When gold in an interstitial position (Au(i)) in low quartz (SiO2) (charge +2, spin 1/2, about C2 symmetry, nucleus: O with 2 Si at 1.62 to 1.66 Å, 2.58 Å from the atom with the most spin, mean of 2 alike) is calculated with HSE06, the principal ¹⁷O hyperfine value (smallest in size) is -16.5 MHz, the principal ¹⁷O hyperfine value (middle in size) is -16.6 MHz, the principal ¹⁷O hyperfine value (largest in size) is -33.7 MHz and the core-polarization part of the isotropic ¹⁷O hyperfine coupling is 4.23 MHz.